Calculated properties

Calculations on a surface Cu atom (bonded to 9 Cu, and to Si of the adsorbate; level with the adsorbate-free surface's top heavy atom; one of 3 alike) beside reacted SiBr4 (split into Br3Si (on Cu) and Br (on Cu)) on adsorbate-free Cu(111) (coverage 1.14 per nm²) with r2SCAN on r2SCAN+rVV10 geometries (remark: other products may be lower) yield a Bader charge of Cu (ground state) of -0.01 e, a Bader charge of Cu (with the core hole, counting its charge) of 0.48 e and a range of the initial-state Cu 2p3/2 shifts over the like atoms (highest less lowest) of 0.39 eV.
Calculations on Cu interstitial in a-Si$_4$O$_5$N$_2$ (charge +2, mean over cells' lowest sites) with DFT (r2SCAN) (remark: a learned potential made the glass) yield a Bader charge of Cu of 0.98 e and a net spin moment of 1 μB.
With r2SCAN+rVV10, we obtain for lone copper atom on a free-standing one-layer 1T-HfSe$_2$ membrane with one missing Se atom in the top face (where it lands from above) a Bader charge of Cu of -0.43 e and a shortest Cu-Hf distance of 2.75 Å.
Calculations on Cu interstitial in a-Ru$_{50}$Zr$_{50}$ (relaxed from the largest voids, mean over sites) with DFT (r2SCAN) (remark: a learned potential made the glass) yield a Bader charge of Cu (at rest) of -0.73 e, a Bader volume of Cu (at rest) of 15.9 Å³, a magnetic moment of Cu (at rest) of 0.0 μB and a distance from Cu to its nearest atom (at rest) of 2.51 Å.